Task: estimate the HSE06 on r²SCAN geometries result for a Zn atom (bonded to 4 O at 1.97 to 2.02 Å) in reduced-density amorphous InGaZnO4 (ρ = 4.75 g cm⁻³) (defect-free, melt-quenched sample 3) (remark: such values missed their lab check; a learned potential made the glass).
Answer: ⁶⁷Zn quadrupolar coupling constant C_Q 11.2 MHz